Calculated properties

With PET-OMAD-S+D3(BJ) (machine-learned potential), we obtain for the (100) face of orthorhombic Ga5P2As3 (space group Imm2) (7.9 Å slab) an E_surf of 1.02 J/m2. Calculations on orthorhombic Li3Cl2Br (space group Immm) with DFT (PBEsol) yield a calculated energy band gap of 5.40 eV. With RPBE, we obtain for the (100) face of orthorhombic SnGeO4 (space group Cmmm) (13.1 Å slab) (remark: doubtful: it includes the strain energy of another functional's geometry) an E_surf of 0.75 J/m2. With optB88-vdW, we obtain for Bi substituting for Te (site 2 of 3) in Pt4Te7S (space group P3) (1 in 21) (remark: doubtful: it includes the strain energy of another functional's geometry) a ΔE_sub of 0.04 eV. Calculations on the (11-20) face of rhombohedral AlInZnO4 (space group R3m) (4.9 Å slab) with HSE03 yield a calculated energy band gap of 2.41 eV. Calculations on the (10-10) face of trigonal Al2YN3 (space group P-3m1) (13.4 Å slab) with BLYP yield an ionisation energy of 1.98 eV. With HSE06@PBE, we obtain for the (111) face of α-Li2O (7.9 Å slab) a calculated energy band gap of 4.30 eV. Measurements on bulk Li2O (Fm-3m) find a band gap of 8.0 eV (single crystal). Calculations on the (0001) face of corundum-type In2O3 (4.8 Å slab) with HSE06@PBE yield a calculated energy band gap of 2.61 eV. When bulk In2O3 (corundum (α), R-3c) is measured, the optical gap is 3.7 eV. With DFT (PBEsol), we obtain for a silicon atom occupying an antimony lattice site in rhombohedral Al2PSb (space group R3m) (1 in every 7 substituted) a ΔE_sub of 0.62 eV. With DFT (PBE), we obtain for the (110) face of cubic InN (space group F-43m) (5.3 Å slab) a ⟨d_NN⟩ of 2.115 angstrom, a film thickness t from the outermost nuclear positions of 3.689 angstrom and a minimum distance between any two atoms of 2.086 angstrom. With LAK, we obtain for the (100) surface of Pb6S5Se (space group C2/m) (12.8 Å film) (remark: doubtful: it includes the strain energy of another functional's geometry) an E_surf of 0.28 J/m2. Calculations on a neutral nickel-on-iron antisite defect in tetragonal Ni2PdFe (space group P4/mmm) (32-atom supercell, referenced to the pure elements) with DFT (PBEsol) yield a formation enthalpy of 0.39 eV.